compound & symmetry & case & expt. & method & remark & electron affinity [eV] \\
\hline
AgNbRb2S4 & - & thin (010)-oriented layer, approx. thickness 14 Å, Se instead of the outermost S & - & DFT-r2SCAN & - & 3.36 \\
Ge3Si & I-42d & (1 1 0)-oriented surface, hydrogen-terminated film, 15.9 Å thick & - & DFT-r2SCAN & - & 3.34 \\
AsS6Sb3 & P2_1/m & nanosheet, 2L & - & HSE06+D3(BJ) & - & 4.58 \\
Ca2O6PbSn & - & thin (010)-oriented layer, ≈12-Å-thick layer with the outermost O substituted by Se, indices in the ordered crystal's lattice basis & - & rMS-RPBEl & - & 5.27 \\
Cd2S5Zn3 & Cm & (0 1 0)-oriented surface, 5.8 Å slab & - & WC & - & 3.90 \\
BaMoO4 & P2_1/m & (0 0 1)-oriented surface, 22.4 Å slab & - & DFT-HSE06 & - & 0.98 \\
CsHg2InSe4 & I222 & (1 0 0)-oriented surface, 13.7 Å slab & - & DFT-PBEsol & - & 3.63 \\
AlBNP & P3m1 & (11-20) surface, 7.9 Å film & - & DFT-HSE06 & - & 3.04 \\
As3Ba & P2_1/c & (1 0 0)-oriented surface, 12.9 Å slab & - & DFT (LDA) & - & 2.56 \\
Na2ScO6I & R-3 & (11-20) surface, 11.0 Å film & - & DFT (LDA) & - & 5.58 \\
BeCd3Te4 & I-42m & (1 0 0)-oriented surface, 9.4 Å slab & - & DFT-HSE06 & - & 4.52 \\
CdMgSSe & P3m1 & (11-20)-oriented surface, 4.2 Å slab & - & DFT-HSE06 & - & 3.24 \\
HfTe2 & R-3m & sheet, 2 layers & - & HSE12 & doubtful & 4.70 \\
Cd2PbSe4Zn & Cm & (0 1 0)-oriented surface, 10.6 Å slab & - & HSEsol & - & 3.78 \\
AlF5V & Immm & (0 0 1)-oriented surface, 11.3 Å slab & - & HSEsol & - & 3.93 \\
Al2Ga3InN6 & P31m & (10-10)-oriented surface, 14.5 Å slab & - & DFT-r2SCAN & - & 3.82 \\
HfO6ScTa & P4_2nm & (1 0 0)-oriented surface, 9.6 Å slab & - & DFT-HSE06 & - & 3.51 \\
La2O7Ti2 & C2/m & (1 1 0)-oriented surface, 5.8 Å slab & - & DFT-PBEsol & - & 2.45 \\
InAlAs2 & P3m1 & (11-20) surface, 4.1 Å film & - & DFT (LDA) & - & 3.74 \\
BrTl & P6_3/mmc & (10-10)-oriented surface, 11.6 Å slab & - & DFT-r2SCAN & - & 2.42 \\
AlGa3N2P2 & R3m & (11-20)-oriented surface, 8.8 Å slab & - & DFT (LDA) & - & 4.82 \\
Pd2S3Se & Pc & nanosheet, 2L & - & DFT (LDA) & - & 4.92 \\
OSbSe & C2 & nanosheet, 2L & - & rVV10 & - & 3.91 \\
Li2O3Sn & Cmc2_1 & (1 0 0)-oriented surface, 5.0 Å slab & - & DFT-PBEsol & - & 3.71 \\
KGeTe3 & P-1 & (001) surface, 19.6 Å film & - & DFT (LDA) & - & 3.75 \\
BaScAuS3 & P21/m & (010) surface, 3.9 Å film & - & DFT-PBEsol & - & 2.73 \\
F4Tl2Zn & I4/mmm & (0 0 1)-oriented surface, 6.9 Å slab & - & DFT (LDA) & - & 2.46 \\
MoO6Ta2 & P4_2/mnm & (0 0 1)-oriented surface, 12.8 Å slab & - & HSE12s+SOC & doubtful: the cell isn't fully relaxed & 3.47 \\
In5N2P3 & Cm & (0 1 0)-oriented surface, 5.8 Å slab & - & DFT-PBEsol & - & 4.43 \\
BaBiCu & I4_1md & (1 1 0)-oriented surface, 10.0 Å slab & - & DFT-PBEsol & - & 3.21 \\
Al2In3P3Sb2 & R3m & (11-20)-oriented surface, 8.4 Å slab & - & HSEsol & - & 3.84 \\
zincblende BeO & - & (1 1 0)-oriented surface, 8.1 Å slab & BeO (P63mc): electron affinity 1.5 eV & rMGGAC & - & 0.86 \\